DFT results

r²SCAN predicts that β-NaS [P63/mmc] (+1% biaxial strain in the (0001) plane) has an electron effective mass of 0.55 electron masses. GGA-PBEsol gives Co6PtNi [P-6m2] (-0.8% uniaxial strain along [0001]) a volume of 11 Å³ per atom. SevenNet-l3i5+D3(BJ) (machine-learned potential) gives Mg2TiHfO6 [R3] a shear modulus (Hill average) of 77.05 GPa, a Young's modulus (Hill average) of 198.7 GPa, an elastic constant C11 of 296.3 GPa, an elastic constant C12 of 139.1 GPa, an elastic constant C13 of 85.79 GPa and an elastic constant C33 of 228.0 GPa. GGA-PBEsol predicts that CuAl3 [Pm-3m] has a formation energy of 0.0 eV per atom.